formula & space group & system & theory & result \\
\hline
B2 MnPd & Pm-3m & neutral Pd vacancy, 32-atom cell & GGA-PBE & density of electronic states g(E) within roughly 0.4 eV on either side of the Fermi level 0.605 states/eV per atom; total magnetic moment per cell 0.001 μ_B; max. atomic spin moment ms 3.932 μ_B \\
C15b Laves phase MgCu4Sn & - & - & PBE+D3(BJ) & density of electronic states g(E) within roughly 0.4 eV on either side of the Fermi level 0.168 states/eV per atom \\